Calculated properties

Q: What does DD-r²SCAN give for a nearest-neighbor W_Hf–S_O pair in monoclinic HfO2 [P21/c, #14] (in its lowest form at each charge) (remark: the supercell may bias an open shell's anisotropy; not checked against measurements)?
A: The slope of the formation energy with tensile biaxial strain in the (001) plane (charge 0) is -246 meV/% and the slope of the formation energy with tensile strain under uniaxial stress along [100] (charge 0) is -9 meV/%.

Task: estimate the HSE06 result for a nearest-neighbor Vac_O–Ga_Al pair in α-Al2O3 [R-3c, #167] (in its lowest form at each charge) (remark: the supercell may bias an open shell's anisotropy; not checked against measurements).
Answer: slope of the formation energy with tensile biaxial strain in the (001) plane (charge -1, Fermi level at the valence band top) -164 meV/%, slope of the formation energy with tensile strain under uniaxial stress along [100] (charge -1, Fermi level at the valence band top, minimum over orientations) -109 meV/% and slope of the formation energy with tensile strain under uniaxial stress along [100] (charge -1, Fermi level at the valence band top, maximum over orientations) 19 meV/%

Task: estimate the HSE06 result for a nearest-neighbor Li_i–B_Si pair in α-quartz SiO2 (in its lowest form at each charge) (remark: the supercell may bias an open shell's anisotropy; not checked against measurements).
Answer: slope of the formation energy with tensile biaxial strain in the (001) plane (charge +1, Fermi level at the valence band top) -18 meV/%, slope of the formation energy with tensile strain under uniaxial stress along [100] (charge +1, Fermi level at the valence band top, minimum over orientations) -47 meV/% and slope of the formation energy with tensile strain under uniaxial stress along [100] (charge +1, Fermi level at the valence band top, maximum over orientations) 22 meV/%

Task: estimate the HSE06 result for Ta on Sn's site next to a vacancy of Sn in rutile SnO2 [P42/mnm] (in its lowest form at each charge) (remark: the supercell may bias an open shell's anisotropy; not checked against measurements).
Answer: slope of the formation energy with tensile biaxial strain in the (001) plane (charge -2, Fermi level at the valence band top) -177 meV/%, slope of the formation energy with tensile strain under uniaxial stress along [100] (charge -2, Fermi level at the valence band top, minimum over orientations) -47 meV/% and slope of the formation energy with tensile strain under uniaxial stress along [100] (charge -2, Fermi level at the valence band top, maximum over orientations) -27 meV/%